Simulation summary

With GGA-PBEsol, we obtain for the band of the symmetric N-H stretch of weakly hydrogen-bonded NH2 bonded to Si (the higher in wavenumber of 2 such; 2 modes per cell) at the reacting site before the step N-H* + Hf(NEtMe)4 → N-Hf(NEtMe)3* + HNEtMe on α-cristobalite SiO2(101) surface with 4.9 NH2/nm² (1.6 nm² cell) (remark: such values missed their lab check in r2SCAN+rVV10; one of several forms of this termination) an intensity-weighted average harmonic wavenumber of 3284 cm^-1.

With rev-vdW-DF2, we obtain for the band of the Si-Si stretch of SiH bonded to Ge and two Si (mixed with the motion of the slab's own bonds; one mode per cell) at the reacting site after the step SiH2* → SiH* + H* (bridging neighbouring atoms of two dimers in one row (Si and Ge)) on otherwise adsorbate-free Si(001)(2×1) (2.4 nm² cell) (remark: the product may have lower forms) a harmonic vibrational frequency of 466 cm^-1.